DFT results

interstitial boron near the interface of SiO2 on Si3N4, 1.1 Å into the amorphous Si3N4 from interface 2, bonded to 1 N + 2 O at charge +3, bonded to 1 N + 1 O + 1 Si at charge -1 | HSE06 (remark: one site in one model; includes a wider rearrangement of the stack; its rebonding leaves an atom further out short of a bond; this method missed its lab check) | (+3/+1) charge transition level above the VBM of amorphous Si3N4 1.20 eV | depth of the (+3/+1) defect level below the conduction band edge of amorphous Si3N4 3.25 eV | (+3/+1) charge transition level above the VBM of amorphous SiO2 3.53 eV | depth of the (+3/+1) defect level below the conduction band edge of amorphous SiO2 3.95 eV